Task: estimate the PBE0-D3(BJ)/SMD//B3LYP-D4 result for the oxidation of the Si–Si bond in the silicon cluster model Si(OH)3-Si(SiH3)3 by HO2⁻ in aqueous solution (3 further explicit waters, etchant at 1 mol/L, multistep oxidation) (remark: this method missed its lab check).
Answer: activation free energy at 25 °C (largest rise from the reactants or any earlier minimum) 49.6 kJ mol⁻¹ and log₁₀(k_TST/s⁻¹) per bond (25 °C, [etchant] = 1 M) 4.1

Q: What does LC-ωPBE-D3(BJ)/SMD//B3LYP-D4 give for the Ge-Ge bond oxidation of Ge(OH)3-GeH3 (germanium cluster model) by H2O2 with HF in aqueous solution (3 further explicit waters, etchant at 1 mol/L, its parts already together, an alternative to the lowest path found, multistep oxidation) (remark: this method missed its lab check; rough, as a constrained structure stands in for a saddle; ωB97M-V's barriers for Ge and SiGe are far above those from measured etch rates)?
A: The activation free energy at 25 °C (largest rise from the reactants or any earlier minimum) is 152.8 kJ mol⁻¹.